Computed values

B3LYP run on zinc-blende SiGe (space group F-43m), neutral Si-on-Ge antisite, 54-atom cell finished: computed widest band gap in the vicinity of the Fermi level = 1.850 eV, computed gap between the highest occupied and lowest unoccupied levels = 1.850 eV [measured: Si0.5Ge0.5 (alloy, amorphous): optical gap 1.45 eV (film, hydrogenated a-Si,Ge:H, about 50 at.% Ge, glow discharge, Tauc plot)]